Calculated properties

formula & symmetry & system & functional & result \\
\hline
Heusler GdPd$_{2}$In & - & (001) in-plane biaxial strain of +2% & r2SCAN & density of states within about 0.2 eV of the Fermi energy 0.550 states/eV per atom; average band velocity magnitude at E$_{F}$ 6.331 10⁵ m/s; spin polarization ratio near the Fermi energy 1.07 %; maximum atom-resolved spin moment 7.119 μ_B; strain energy 5.235 meV/atom; mean in-plane stress σ$_{∥}$ (positive = tensile) 2.291 GPa \\
hexagonal La$_{2}$PdCuGe$_{2}$ & P$\bar{6}$m2 & at the lattice parameters of La$_{2}$NiCuGe$_{2}$ & PBEsol & density of states within about 0.2 eV of the Fermi energy 0.450 states/eV per atom; unscreened plasma energy averaged over polarisation directions 2.954 eV; intraband plasma energy for polarisation parallel to the basal plane 3.565 eV; c-axis Drude plasma frequency 0.865 eV; direction-averaged ρλ 27.36 10⁻¹⁶ Ω m²; basal-plane resistivity scaling figure of merit (ρ$_{0λ}$) 18.83 10⁻¹⁶ Ω m² \\